Simulation summary

SrBiS₂F (space group P4/nmm, #129); PBE+D3(BJ) (remark: doubtful); ε∞ (isotropic average): 12.03; zero-frequency electronic refractive index (directional average): 3.468
ScIn₂GaN₄ (space group P3m1, #156), pressure: 7.5 GPa; DFT (PBE) (remark: doubtful); ε∞ (isotropic average): 7.151; zero-frequency electronic refractive index (directional average): 2.674
cadmium selenide (space group P6₃mc, #186), at the lattice parameters of CdS; DFT (PBEsol) (remark: doubtful); ε∞ (isotropic average): 7.615; zero-frequency electronic refractive index (directional average): 2.760; vs lab value: unstrained CdSe (P63mc): electronic permittivity 6.2, refractive index 2.42 (wavelength above 8 um)
Na6S5O (space group P31m), -0.5% biaxial strain in the (0001) plane; DFT (PBE); ε∞ (isotropic average): 3.641; zero-frequency electronic refractive index (directional average): 1.908
NaCl-type cesium chloride; DFT (PBE); ε∞ (isotropic average): 2.364; zero-frequency electronic refractive index (directional average): 1.538; optical anisotropy Δn (ne − no): 0.000; vs lab value: refractive index 1.534 (at 589 nm, 6-coordinate polymorph); CsCl (Pm-3m): electronic permittivity 2.63 (290 K)
HgAs2O6 (space group P-31m), +2.25% biaxial strain in the (0001) plane, other dimensions held; DFT (PBEsol) (remark: doubtful); ε∞ (isotropic average): 5.461; zero-frequency electronic refractive index (directional average): 2.337
layered hexagonal aluminum nitride, [0001] axis strained uniaxially by +1.2%; DFT (PBE); ε∞ (isotropic average): 4.683; zero-frequency electronic refractive index (directional average): 2.164; optical anisotropy Δn (ne − no): 0.131; vs lab value: unstrained AlN (P63mc): electronic permittivity 4.6; unstrained AlN (wurtzite, P63mc): refractive index 2.15 (300 K, infrared)
BeF2 (space group Fm-3m); DFT (PBEsol); ε∞ (isotropic average): 2.565; zero-frequency electronic refractive index (directional average): 1.602; optical anisotropy Δn (ne − no): 0.000; vs lab value: BeF2 (amorphous): refractive index 1.275 (visible light, printed wavelength doubtful)